DFT results

1. α-cristobalite SiO2(101) slab terminated by 2.4 Me3SiO and 2.4 OH groups per nm² of surface, C atom (in CH2O2; bonded to H and 2 O, and to C of the surface) of reacted HCOOH (turned into C2H5O2 (with CH3 from the slab, on Si)), surface coverage 0.61 nm⁻²: HSE06 ΔSCF on r2SCAN+rVV10 geometries (remark: its lab check passed, but had no case like this; one of several forms of this termination; other products may be lower) C 1s binding energy (referenced to the vacuum level of the adsorbate-free surface, calibrated to one measured line) 292.99 eV